At the DFT (r2SCAN) level, an ordered alloy with Sc substituting for 1 of 2 Al atoms in aluminum nitride (P63mc) (B4 parent lattice, cell formula AlScN2, cell symmetry P3m1, total charge 0, complete (0001) planes of Sc, [0001] tensile test under uniaxial stress conditions) shows an interatomic distance of the most elongated Sc-N neighbor pair at 0% strain in tension of 2.157 angstrom, an interatomic distance of the most elongated Sc-N neighbor pair at 1% strain in tension of 2.162 angstrom, an interatomic distance of the most elongated Sc-N neighbor pair at 2.5% strain in tension of 2.172 angstrom, an interatomic distance of the most elongated Sc-N neighbor pair at 5% strain in tension of 2.195 angstrom, an interatomic distance of the most elongated Sc-N neighbor pair at 7.5% strain in tension of 2.228 angstrom and an interatomic distance of the most elongated Sc-N neighbor pair at 10% strain in tension of 2.272 angstrom.